Formula  Case  Functional  Remark  Adsorption energy E<sub>ads</sub> before reaction (negative = exothermic) [eV]  Product energy relative to the separated reactants [eV]  Reaction energy at the most favourable site found (product relative to separated reactants) [eV]
non-crystalline SiO<sub>2</sub> bearing 4.1 fluorine atoms per nm²  etch step (*O)2SiF2 + HF(g) → (*O)SiF3 + *OH (HF breaking the Si-O back bond; once the site has reacted with 1 HF), 1.45 nm² slab cell, reaction at the Si with starting bonds of 1.56 and 1.57 Å to F and 1.60 and 1.60 Å to O, of which the 1.60 Å one is cleaved  rev-vdW-DF2//r²SCAN+rVV10  not checked against measurements; one patch of a glass that a learned potential made; one site of one small amorphous model; the surface is metastable, as it has a lower form  -0.31  -0.33  -0.63